| Formula | Space group | Case | Functional | Remark | Result |
|---|---|---|---|---|---|
| NiAgCu2Al6 | P3m1 | Fe substituting for Ni, 1 in 4 | r2SCAN | - | electronic density of states near the Fermi level (within about 0.4 eV) 0.214 states/eV per atom |
| Hf3S2SeTe3 | - | neutral V_Se center in a sheet, 36-site supercell | r2SCAN | doubtful | work function 4.40 eV |
| CuRh4Hf5(110) slab | P4/mmm, #123 | d_slab = 9.2 Å | PBEsol | - | work function 4.05 eV |
| ordered Cd0.875Zn0.125Se0.125Te0.875 | Cm, #8 | P_Te center (site 3 of 7), site fraction 1/21 | r2SCAN | - | energy of substitution 1.67 eV |